Computed values

r2SCAN run on 4H-SiC [P63mc], Co on Si's site, 4H polytype, hexagonal (h) Si site, charge -2, 3 unpaired electrons finished: minimum principal value of the onsite force-constant tensor Φii of the cobalt atom = 14.7 eV/Å², on-site IFC of Co (intermediate axis) = 14.8 eV/Å², Co self-force constant along the stiffest principal axis = 14.8 eV/Å²